Computed values

## a-InGaO (In:Ga = 3:1), In atom (bonded to 5 O; 3.48 Å from the defect) at an O vacancy (charge +2; the missing O was bonded to 2 In and 1 Ga; nearest metals In at 2.3 Å, Ga at 2.3 Å, In at 2.4 Å, Ga at 3.2 Å and In at 3.4 Å)
LAK on r2SCAN geometries results
remark: such values missed their lab check, which had only other elements; a learned potential made the glass; includes a lasting rearrangement of the glass
¹¹⁵In quadrupolar coupling constant C_Q: -141 MHz

## a-InZnO (In:Zn = 5:1), In atom (neighbours O at 2.05, 2.07 and 2.18 Å; H at 1.86 and 1.88 Å; nearest metal In at 3.27 Å; 1.78 Å from the defect) at an O vacancy holding two H (charge 0; as two H on metals; the missing O was bonded to 3 In; nearest metals In at 1.8 Å, In at 2.2 Å, In at 2.3 Å, In at 3.1 Å and In at 3.3 Å)
r2SCAN results
remark: such values missed their lab check, which had only other elements; a learned potential made the glass; includes a lasting rearrangement of the glass
¹¹⁵In quadrupolar coupling constant C_Q: 188 MHz
asymmetry ηQ of the quadrupole coupling tensor: 0.17